Calculated properties

Task: estimate the transition-state theory on r2SCAN+rVV10 result for the reaction RuO4 → RuO3* + O* at a full inhibitor layer of 1-octanethiol (bound by OctSH → C8H17S* + ½ H2; 6.1 per nm²) on bare Cu(111) (1.48 nm² cell, gas at 10 Pa) (remark: not checked against measurements; from a constrained structure, not a true saddle; the top may be a constrained point on the way into the layer; with estimated vibrations).
Answer: activation energy for reaction out of the adsorbed state from the Arrhenius equation at 250 °C 2.02 eV, log10 of the prefactor of the reaction from the adsorbed state in s⁻¹ at 250 °C 12.1, common logarithm of the forward reaction rate coefficient (per second, from the adsorbed state) at 250 °C -7.4, log k$_b$ (base 10, backward reaction, s⁻¹) at 250 °C -9.0 and base-10 logarithm of the reactive sticking coefficient, 250 °C -16.9

Q: What does transition-state theory on r2SCAN+rVV10 give for the reaction [C8H17O3P]H* + MoCl5 → [C8H17O3P]MoCl4* + HCl at a full inhibitor layer of octylphosphonic acid (bound by OctPO3H2 → PC8H18O3* + ½ H2; 5.0 per nm²) on clean TiN(100) surface (1.78 nm² surface unit cell, gas-phase pressure of 10 Pa) (remark: not checked against measurements; a higher saddle may lie on the way; with estimated vibrations)?
A: The log k$_b$ (base 10, backward reaction, s⁻¹) at 400 °C is 3.7 and the base-10 logarithm of the reactive sticking coefficient, 400 °C is -4.0.

Q: What does ωB97M-V//r2SCAN+rVV10 give for the reaction [C4H9S]* + ZrCl4 → Cl* + [C4H9S]ZrCl3 at a full inhibitor layer of butanethiol (bound by BuSH + OH* → C4H9S* + H2O; 3.3 per nm²), less one molecule per cell, on OH-terminated amorphous HfO$_2$ (6.7 OH nm⁻²) (1.19 nm² supercell) (remark: not checked against measurements; from a constrained structure, not a true saddle; one patch of a glass that a learned potential made)?
A: The transition-state energy relative to the separated reactants is -1.30 eV and the activation energy E$_a$ referenced to the adsorbed state is 0.53 eV.

Q: What does transition-state theory on r2SCAN+rVV10 give for HfCl4 adsorbed on a full inhibitor layer of aniline (bound by aniline → C6H6N* + ½ H2; 3.5 per nm²), less one molecule per cell, on W(110) with a (2×1) overlayer of 0.5 ML O in threefold hollow sites (1.70 nm² surface unit cell, gas-phase pressure of 10 Pa) (remark: not checked against measurements; the inhibitors move aside, over an unknown barrier; with estimated vibrations)?
A: The log10 of the equilibrium fractional coverage of the molecular (non-dissociated) precursor state at 250 °C, ignoring its reactions is -5.5.

Q: What does transition-state theory on rev-vdW-DF2//r2SCAN+rVV10 give for the reaction [C6H9]* + RuO4 → [C6H9]O2RuO2* at a full inhibitor layer of 1-hexyne (bound by BuCCH → C6H9* + ½ H2; 6.3 per nm²), less one molecule per cell, on clean Ru(0001) surface (1.57 nm² surface unit cell, gas-phase pressure of 10 Pa) (remark: not checked against measurements; from a constrained structure, not a true saddle; the rate leaves out the wait in a deeper state, so may be far too fast; the top may be a constrained point on the way into the layer; with estimated vibrations)?
A: The log k$_b$ (base 10, backward reaction, s⁻¹) at 250 °C is -1.6 and the base-10 logarithm of the reactive sticking coefficient, 250 °C is -1.4.

Q: What does rev-vdW-DF2//r2SCAN+rVV10 give for the reaction [C6H6O3P]* + Ru(tmm)(CO)3 → [C6H6O3P]Ru(tmm)(CO)2* + CO (Ru(tmm)(CO)3 = tricarbonyl(trimethylenemethane)ruthenium) at a full inhibitor layer of phenylphosphonic acid (bound by PhPO3H2 + OH* → PC6H6O3* + H2O; 3.4 per nm²) on OH-terminated amorphous SiO$_2$ (4.1 OH nm⁻²) (1.45 nm² supercell) (remark: not checked against measurements; one patch of a glass that a learned potential made; the slab has a lower form)?
A: The reaction energy from the separated reactants to the adsorbed products is 1.09 eV and the E(separated products) − E(separated reactants) is 1.24 eV.

Q: What does optB88-vdW//r2SCAN+rVV10 give for HfCl4 adsorbed on a full inhibitor layer of (3-aminopropyl)triethoxysilane (bound by APTES → SiC9H22NO3* + H*; 1.7 per nm²), less one molecule per cell, on amorphous Si$_3$N$_4$ with 4.3×10¹⁴ cm⁻² NH$_2$ and 4.3×10¹⁴ cm⁻² NH (1.16 nm² supercell) (remark: not checked against measurements; one patch of a glass that a learned potential made; the slab has a lower form)?
A: The energy change on adsorption of the intact molecule (negative if bound) is -2.35 eV.

Q: What does RPBE//r2SCAN+rVV10 give for the reaction O-H* + Mo(NMe2)4 → O-Mo(NMe2)3* + HNMe2 (Mo(NMe2)4 = tetrakis(dimethylamido)molybdenum) on amorphous-like RuO$_2$ layer on Ru(0001) with 3.8 surface OH per nm² (modelling Ru's native oxide) (1.57 nm² supercell) (remark: r2SCAN+rVV10 missed its lab check on barriers; a lower path may exist; its electronic state is in doubt; one patch of a glass that a learned potential made)?
A: The transition-state energy relative to the separated reactants is -0.52 eV.